Q: What does vdW-DF2 give for rhombohedral In2PbBr6 (#146) (remark: without LO-TO splitting)?
A: The highest-frequency Γ mode without LO–TO splitting is 198 cm-1.

Task: estimate the MS2 result for rock-salt HfC (Fm-3m).
Answer: DOS near E_F (about ±0.2 eV) 0.130 states/eV per atom

Q: What does DFT (PBEsol) give for cubic Ti2WRu (#225)?
A: The DOS near E_F (about ±0.2 eV) is 0.916 states/eV per atom, the mean Fermi velocity ⟨v_F⟩ is 4.973 10⁵ m/s, the Voigt–Reuss–Hill shear modulus is 68.73 GPa, the modulus of elasticity (Hill average) is 186.5 GPa, the elastic stiffness constant C11 is 335.4 GPa and the elastic stiffness constant C12 is 158.3 GPa.

Task: estimate the DFT-LDA result for trigonal MgTlBiCl6 (#149) (remark: doubtful: it relaxed to a cell whose proportions differ from the given one's by over 8%; without LO-TO splitting).
Answer: highest-frequency Γ mode without LO–TO splitting 297 cm-1

Task: estimate the WC result for tetragonal SrZn2Al2 (#123).
Answer: elastic stiffness constant C33 113.5 GPa, elastic stiffness constant C44 61.15 GPa, Poisson's ratio from the Hill-averaged bulk and shear moduli 0.197, polycrystalline longitudinal sound velocity 5.339 km s⁻¹, aggregate shear-wave velocity V_S 3.281 km s⁻¹ and Debye characteristic temperature from elastic data 397.1 K

Q: What does r2SCAN meta-GGA give for In2Ga3AsP4 (Imm2)?
A: The wavenumber of the lowest-lying optical phonon at the Brillouin zone centre (negative if imaginary) is 54.61 cm-1, the directionally averaged lattice thermal conductivity κ_L at 300 K is 26.13 W/(m·K) and the isotropic average of the lattice thermal conductivity tensor at 300 K in the absence of isotopic disorder is 26.61 W/(m·K).

Task: estimate the OFR2 result for trigonal NiCuAl2 (#156).
Answer: DOS near E_F (about ±0.2 eV) 0.419 states/eV per atom and mean Fermi velocity ⟨v_F⟩ 5.497 10⁵ m/s

Q: What does N12 give for tetragonal MgRu2Ge2 (#139)?
A: The bulk modulus B_0 is 144 GPa.

Task: estimate the HSE06 hybrid DFT result for rhombohedral V2InN (#166).
Answer: theoretical energy band gap 0.00 eV

Q: What does rVV10 give for BaO4 (P2/m)?
A: The V/N is 15.7 Å³/atom.

Q: What does DFT (PBEsol) give for cubic MgZn3Te4 (#215) (-1.5% (110) biaxial strain)?
A: The E(ε) − E(0) is 3.358 meV atom⁻¹ and the mean in-plane stress σ_∥ (positive = tensile) is -1.228 GPa.

Task: estimate the MVS result for orthorhombic CdGePSb (#24).
Answer: harmonic mean of the directional hole effective masses 0.188 mₑ